Calculated properties

compound & symmetry & case & functional & remark & E$_{surf}$ [J/m²] \\
\hline
Ca8Pt7GeF48 & R-3 & (01-12) surface & r²SCAN & - & 0.38 \\
Dy$_3$Se$_2$ & R$\bar{3}$m & (01$\bar{1}$8) face & r²SCAN+rVV10 & - & 1.03 \\
HgIn$_2$S$_4$ thiospinel & - & (100) face & r²SCAN+rVV10 & may be polar & 0.66 \\
PbZrO4 & Cmmm & (100) surface & r²SCAN+rVV10 & - & 1.06 \\
La(CN$_2$)F & Cmcm & (100) face & r²SCAN+rVV10 & - & 0.92 \\
Pd6CuSn2 & P42/mnm & (301) surface & r²SCAN & - & 1.27 \\
SnW2O8 & P2/c & (010) surface & r²SCAN & - & 0.41 \\
NbVO$_5$ & Pnma & (011) face & r²SCAN & - & 0.54 \\
ZrCoAs & Pnma & (112) face & r²SCAN & - & 1.70 \\
ScRhSi$_2$ & Pnma & (110) face & r²SCAN & - & 1.82 \\
Mn$_2$ScO$_4$ & Imma & (001) face & r²SCAN & - & 1.01 \\
NaGe$_3$Te$_4$ & Cmmm & (111) face & r²SCAN+rVV10 & - & 0.33 \\